Computed values

Q: What does DD-r2SCAN give for copper at an interstitial site in alpha-quartz silicon dioxide (P3221, #154) (ground-state configuration in each charge state) (remark: the supercell may bias an open shell's anisotropy; not checked against measurements)?
A: The min eig(Pij), elastic dipole tensor, q = +2, EF − E_VBM = 0 (positive for expansion) is -2.3 eV, the intermediate principal value of the elastic dipole tensor (positive = expansive) for charge state +2, Fermi level at the VBM is -1.4 eV and the most positive principal value of the elastic dipole tensor for charge state +2, Fermi level pinned at the VBM (positive for an expansive defect) is 3.6 eV.

Q: What does LAK on r2SCAN geometries give for an O atom (bonded to 2 Ga and 1 Zn at 1.83 to 1.94 Å) in amorphous InGaZnO4 (defect-free, quenched sample 5) (remark: such values missed their lab check; a learned potential made the glass)?
A: The ¹⁷O C_Q is 4.77 MHz.